Simulation summary

gas-phase dissociative ionization e⁻ + V(NMe2)3 → V(NMe2)2⁺ + NMe2 + 2 e⁻ | B2GP-PLYP-D3(BJ)//ωB97X-D3(BJ) (remark: not checked against measurements; spin-contaminated) | thermodynamic threshold energy at 0 K 9.07 eV
reaction CoH₂(g) + e⁻ → CoH⁻(g) + H(g) | B2GP-PLYP-D3(BJ)//ωB97X-D3(BJ) (remark: not checked against measurements; a ground state's spin is unsure) | thermodynamic threshold energy at 0 K 2.16 eV